When Hf4C3N in Pm-3m, No. 221 is calculated with r²SCAN, the bulk modulus is 257 GPa.
We ran r2SCAN+rVV10 on Mg9Te2Se5S2 in Pmn21 and found that its density is 3.23 g/cm³, its energy above competing phases is 48 meV/atom and its cohesive energy is 3.65 eV/atom.
When Sr3SnSe2S2 in Cm, No. 8 is calculated with r2SCAN+rVV10, the shear modulus is 24 GPa and the Young's modulus is 61 GPa.
We ran r²SCAN on ScHfSn in P4/nmm, No. 129 and found that its shear modulus is 39 GPa and its Young's modulus is 102 GPa.
When Sr12PbBi5PtSc5O36 in P1, No. 1 is calculated with r2SCAN with spin-orbit coupling, the share of Rashba's pattern in the conduction edge's spins in r2SCAN is 0.00 % and the valley splitting of the valence edge in r2SCAN is 0.000 meV.
When Sn5O6 in C2/c is calculated with HSE, the calculated band gap is 2.2 eV.
When KSrMg2SnSi in P4/nmm, No. 129 is calculated with r2SCAN+rVV10, the magnetic moment is 0.0 μB per atom.
When the (111) surface of Ba3SrTe2Se2 in Pm is calculated with r2SCAN+rVV10, the surface energy is 0.4 J/m².
We ran r²SCAN on CuBe in P213 and found that its formation energy is 0.0 eV per atom.
We ran the study of a defect in HSE06 (with r2SCAN's lattice and size correction) on H at an interstitial site in Ge3SiO in P3, No. 143 and found that its defect's donor level by HSE06, below the conduction-band bottom is 0.29 eV and its defect's deepest level by HSE06, from the nearer band edge is 0.29 eV.
We ran r²SCAN on BeCo2O4 in Fd-3m, No. 227 and found that its volume is 8 Å³ per atom.
We ran HSE on SbAsO4 in P2_1/m, No. 11 and found that its calculated least direct gap is 4.93 eV.
When Na4Mg2Sn6B9N9Se16 in P3m1, No. 156 is calculated with r2SCAN+rVV10, the density is 4.41 g/cm³, the energy above competing phases is 43 meV/atom and the cohesive energy is 4.74 eV/atom.
We ran r²SCAN on the (210) surface of TaFeSi2 in Pbam and found that its surface energy is 2.2 J/m².
When GaTaO4 in I4_1md, No. 109 is calculated with r2SCANh, the magnetic moment is 0.0 μB per atom.
We ran r²SCAN on ZnAs2O4(100) surface in P4_2/mbc, No. 135 and found that its surface energy is 0.3 J/m².